Nb2VAl3 (space group C2/m, #12)
functional: r2SCAN meta-GGA
mean nearest-neighbour (NN) distance of vanadium for a coordination number of 12: 2.805 Å
mean nearest-neighbour (NN) distance of niobium for a coordination number of 12: 2.833 Å

TaVAu10 (space group Imm2, #44)
functional: DFT (PBEsol)
remark: not the ground state
mean nearest-neighbour (NN) distance of vanadium for a coordination number of 12: 2.852 Å